Computed values

With r²SCAN, we obtain for the (100) surface of Zn4BeS5 in I-4m2 (ending in Zn4BeS5 over Zn4BeS5, from the bulk band edges) an IP of 6.32 eV. With r2SCAN with HSE06 band edges, we obtain for Mg on Cu's site in CuMgVO4 in Cmcm (remark: further charges may be stable) a (+1/0) defect level above the top of the valence band of 1.73 eV and a (+1/0) defect level below the bottom of the conduction band of 0.91 eV. Calculations on the (101) MgGa2SiN4 surface in I-42m, tetragonal (terminated by half a plane of Mg over N, from the bulk band edges) with r²SCAN yield an IP of 5.57 eV. With r²SCAN, we obtain for a hafnium–boron defect pair (Hf_Al–B_Al) in AlN a (+2/+1) defect level above the top of the valence band of -0.28 eV, a (+1/0) defect level above the top of the valence band of 4.10 eV and a (0/-1) defect level above the top of the valence band of 4.48 eV. With r2SCAN with HSE06 band edges, we obtain for Cu on Si's site in 3C-SiC in F-43m a spectral width of the emission at T = 300 K (h⁺ capture, initial q = -1) of 0.33 eV. Calculations on the (001) LiLa2HO3 surface in Immm, orthorhombic (terminated by O over La, from the bulk band edges) with r²SCAN yield an electron affinity χ of 1.94 eV. Calculations on the (100) Eu2In surface in Pnma, orthorhombic (terminated by Eu over Eu) with r²SCAN yield an outward relaxation of surface Eu atoms relative to the slab center of -0.03 Å. With r2SCAN with HSE06 band edges, we obtain for hydrogen in an interstitial position (H_i) in 2H-BaNiO3 in P63/mmc, hexagonal (at the chemical potential limit most favorable to the defect) a charge-state 0 formation energy (EF at the VB maximum) of 1.12 eV and a charge-state -1 formation energy (EF at the VB maximum) of 3.54 eV.